Computed values

few-layer WSe2 (5 layers, AbA BaB AcA BaB AbA stacking order), sites labeled bottom to top, uppercase for anions and lowercase for cations by r2SCAN+rVV10 (remark: not checked against measurements) => atom-averaged electrostatic potential of layer 2 minus that of layer 1 (counting from the bottom) 6.8 mV, areal density of electrons transferred upward from layer 1 to layer 2 -0.11 ×10¹² cm⁻², atom-averaged electrostatic potential of layer 3 minus that of layer 2 (counting from the bottom) -46.4 mV, areal density of electrons transferred upward from layer 2 to layer 3 1.46 ×10¹² cm⁻², atom-averaged electrostatic potential of layer 4 minus that of layer 3 (counting from the bottom) 46.4 mV, areal density of electrons transferred upward from layer 3 to layer 4 -1.46 ×10¹² cm⁻²
5-layer stack of WS2 in AbA BaB CbC BaB AbA stacking, sites labeled bottom to top, uppercase for anions and lowercase for cations by HSE06 on r2SCAN+rVV10 geometries (remark: not checked against measurements) => atom-averaged electrostatic potential of layer 2 minus that of layer 1 (counting from the bottom) 6.7 mV, atom-averaged electrostatic potential of layer 3 minus that of layer 2 (counting from the bottom) 49.7 mV, atom-averaged electrostatic potential of layer 4 minus that of layer 3 (counting from the bottom) -49.7 mV, atom-averaged electrostatic potential of layer 5 minus that of layer 4 (counting from the bottom) -6.8 mV